formula, space group, case, functional, remark, surface energy γ [J/m^2]
CdZn2S3, R3m, "(11-20) surface, 7.8 Å film", HSE06, -, 0.36
MgYAu2, P4/mmm, "(110) surface, 7.2 Å film", r2SCAN, -, 0.90
Cs2GeI4, I4/mmm, "(100) surface, 14.5 Å film", PET-OMat-S+D3(BJ) (machine-learned potential), -, 0.18
Hf2VPt, "P4/mmm, tetragonal", "(110) surface plane, film 6.9 angstroms in thickness", MACE-MPA-0 (machine-learned potential), -, 1.70
Si5CGe4, "Cm, monoclinic", "(010) surface plane, film 7.5 angstroms in thickness", PET-MAD-S 1.6 (machine-learned potential), -, 1.30
ordered Hg0.4Zn0.6Te, "R3m, rhombohedral", "(11-20) surface plane, film 8.8 angstroms in thickness", HSE06, -, 0.17
CoCu2Al4, "Cm, monoclinic", "(010) surface plane, film 6.9 angstroms in thickness", HISS, doubtful: it includes the strain energy of another functional's geometry, 1.66
Cu2ZnSiS3Te, Cm, "(010) surface, 11.3 Å film", HSE06, -, 0.37
ZrFe4Si2, "P42/mnm, tetragonal", "(001) surface plane, film 3.7 angstroms in thickness", r2SCAN, -, 2.12
ordered Rb0.5K0.5C, "Pnma, orthorhombic", "(010) surface plane, film 8.6 angstroms in thickness", r2SCAN, -, 0.29
MgLa2PtO6, "P21/c, monoclinic", "(010) surface plane, film 8.5 angstroms in thickness", r2SCAN, -, 1.61
ordered Mg0.5Cd0.5S0.5Se0.5, "Pm, monoclinic", "(010) surface plane, film 18.7 angstroms in thickness", r²SCAN+SOC, doubtful: it includes the strain energy of another functional's geometry, 0.50
PdGeBi, "C2/m, monoclinic", "(001) surface plane, film 15.0 angstroms in thickness", MACE-MPA-0 (machine-learned potential), -, 0.52
HfNb2P, "Cmcm, orthorhombic", "(010) surface plane, film 9.8 angstroms in thickness", HSE06, doubtful: it includes the strain energy of another functional's geometry, 2.48
In2S, P31m, "(10-10) surface, 22.8 Å film", PBEsol, -, 0.40
Y4SnTe4, "C2/m, monoclinic", "(010) surface plane, film 4.3 angstroms in thickness", PBEsol, -, 0.72
HfTiMnRh, "P4mm, tetragonal", "(110) surface plane, film 6.5 angstroms in thickness", PET-OMat-S (machine-learned potential), -, 2.11
Fe3Co2Ni, "P3m1, trigonal", "(11-20) surface plane, film 3.7 angstroms in thickness", HISS, not the ground state; doubtful: it includes the strain energy of another functional's geometry, 1.47
W7Mo5, "C2/m, monoclinic", "(100) surface plane, film 13.3 angstroms in thickness", PBEsol, -, 3.35
YCuZn, "P-62m, hexagonal", "(10-10) surface plane, film 18.3 angstroms in thickness", PBEsol, -, 1.64
Ca3VN3, "Cmcm, orthorhombic", "(001) surface plane, film 10.0 angstroms in thickness", r²SCAN+D3(BJ), -, 1.15
Zr2ZnC, Cmcm, "(001) surface, 4.5 Å film", r2SCAN, -, 1.70
Fe3Co2Ni3, "P4mm, tetragonal", "(110) surface plane, film 8.6 angstroms in thickness", SevenNet-l3i5 (machine-learned potential), -, 2.14
NiCr2S4, C2/m, "(001) surface, 10.3 Å film", MACE-MPA-0 (machine-learned potential), -, 1.10
UMoC2, "Pnma, orthorhombic", "(001) surface plane, film 16.5 angstroms in thickness", LDA+SOC, doubtful: it includes the strain energy of another functional's geometry, 3.40
BaCdOS, "P63mc, hexagonal", "(11-20) surface plane, film 4.2 angstroms in thickness", HSE06, -, 0.47
Au8Al, "C2/m, monoclinic", "(100) surface plane, film 13.2 angstroms in thickness", HSE06, doubtful: it includes the strain energy of another functional's geometry, 0.97
Nb2Ru, "P-3m1, trigonal", "(11-20) surface plane, film 4.5 angstroms in thickness", PBEsol, -, 2.50
tellurium, "Pm-3m, cubic", "(111) surface plane, film 9.1 angstroms in thickness", PBEsol, -, 0.47
Sr2AgAl, "P21/m, monoclinic", "(010) surface plane, film 4.7 angstroms in thickness", r²SCAN+SOC, -, 0.62
Y4PtZn2Al, R-3m, "(11-20) surface, 9.9 Å film", LDA, doubtful: it includes the strain energy of another functional's geometry, 1.40
Bi3PS3, "P21/m, monoclinic", "(010) surface plane, film 10.2 angstroms in thickness", PET-OMat-S (machine-learned potential), -, 0.47